Q: What does SG4 give for trigonal Mg2HgZnTe4(11-20) surface (space group #156) (4.5 Å thick film) (remark: doubtful: it includes the strain energy of another functional's geometry)?
A: The surface energy γ is 0.2 J/m2.

Task: estimate the r2SCAN meta-GGA result for the (100) surface of D023 ZrAl3 (space group I4/mmm) (4.0 Å film).
Answer: surface energy γ 1.8 J/m2

Task: estimate the HSE12s result for tetragonal Hf4ZrC5(110) surface (space group #139) (9.2 Å thick film) (remark: doubtful: it includes the strain energy of another functional's geometry).
Answer: surface energy γ 1.9 J/m2

Q: What does r2SCAN+SOC give for trigonal In2Al2N3P(11-20) surface (space group #156) (6.8 Å thick film) (remark: doubtful: it includes the strain energy of another functional's geometry)?
A: The surface energy γ is 0.5 J/m2.

Task: estimate the HSE06 hybrid DFT result for the (100) surface of Ca2Au2Cu (space group Immm) (8.4 Å film) (remark: doubtful: it includes the strain energy of another functional's geometry).
Answer: surface energy γ 0.8 J/m2

Q: What does DFT-LDA give for tetragonal Ag4Zn5(100) surface (space group #139) (12.4 Å thick film) (remark: doubtful: it includes the strain energy of another functional's geometry)?
A: The surface energy γ is 1.7 J/m2.

Q: What does HSE12s give for tetragonal MgSc3Fe2(110) surface (space group #123) (11.0 Å thick film) (remark: doubtful: it includes the strain energy of another functional's geometry)?
A: The surface energy γ is -0.9 J/m2.

Q: What does PBEsol+D3 give for tetragonal Cd2HgSSe2(100) surface (space group #119) (8.5 Å thick film)?
A: The surface energy γ is 0.5 J/m2.

Q: What does GGA-PBEsol give for tetragonal RuPtNi2(110) surface (space group #123) (9.3 Å thick film)?
A: The surface energy γ is 2.7 J/m2.

Q: What does GGA-PBEsol give for rhombohedral Ti2Au2C(10-11) surface (space group #166) (10.5 Å thick film)?
A: The surface energy γ is 1.8 J/m2.

Task: estimate the r2SCAN meta-GGA result for tetragonal Mo5Pt4(110) surface (space group #139) (17.7 Å thick film).
Answer: surface energy γ 2.3 J/m2

Q: What does EAM (force field) give for cubic MgZrPtPd(110) surface (space group #216) (11.4 Å thick film)?
A: The surface energy γ is 1.5 J/m2.

Q: What does BEEF-vdW give for the (001) surface of NiB (space group Pnma) (11.8 Å film) (remark: doubtful: it includes the strain energy of another functional's geometry)?
A: The surface energy γ is 2.0 J/m2.

Q: What does GGA-PBEsol give for tetragonal LaPtBN(100) surface (space group #129) (9.5 Å thick film)?
A: The surface energy γ is 1.8 J/m2.

Q: What does optB86b-vdW give for the (110) surface of Mg3IrAu2 (space group P4/mmm) (11.0 Å film) (remark: doubtful: it includes the strain energy of another functional's geometry)?
A: The surface energy γ is 1.4 J/m2.

Q: What does GGA-PBEsol give for tetragonal Hf4RuZn3(110) surface (space group #123) (9.2 Å thick film)?
A: The surface energy γ is 2.0 J/m2.

Task: estimate the HSE06 hybrid DFT result for trigonal Cd3ZnS3Te(11-20) surface (space group #156) (10.3 Å thick film).
Answer: surface energy γ 0.2 J/m2

Task: estimate the GGA-PBEsol result for the (311) surface of NbRh3 (space group Pm-3m) (3.5 Å film).
Answer: surface energy γ 3.1 J/m2

Task: estimate the GGA-PBEsol result for rhombohedral BaTiF6(11-20) surface (space group #166) (14.8 Å thick film).
Answer: surface energy γ 0.2 J/m2

Q: What does r2SCAN+rVV10 give for tetragonal NiCu3(110) surface (space group #123) (8.8 Å thick film)?
A: The surface energy γ is 2.3 J/m2.

Task: estimate the GGA-PBEsol result for trigonal Hf3ZrC2Sn2(11-20) surface (space group #156) (5.0 Å thick film).
Answer: surface energy γ 2.2 J/m2

Q: What does PET-OMat-S (machine-learned potential) give for tetragonal SrRh2Ga2(100) surface (space group #139) (4.3 Å thick film)?
A: The surface energy γ is 1.2 J/m2.

Task: estimate the CHGNet 0.3.0 (machine-learned potential) result for the (11-20) surface of β-SrCN2 (space group R-3m) (5.9 Å film).
Answer: surface energy γ 0.4 J/m2

Q: What does GGA-PBEsol give for tetragonal Hf5Fe4Pd(101) surface (space group #123) (12.1 Å thick film)?
A: The surface energy γ is 2.8 J/m2.